First-principles data

Compound, Space group, Case, Functional, Result
Nb2Tc, I4/mmm, (102) surface, DFT (r2SCAN), surface energy per unit area 2.92 J m⁻²
ordered K0.5Li0.5O, P6_3/mmc, -, DFT (r2SCAN), mean atomic volume 12.7 Å³ per atom
Ir3P2Pt2, C2/m, -, r2SCAN+rVV10, heat of formation -0.40 eV/atom
CuMn2NaSe3, Cmcm, -, DFT (r2SCAN), largest local moment 4.24 μ_B; μ_0M_s 0.00 T; energy change from FM to the most stable non-FM ordering -90 meV per magnetic atom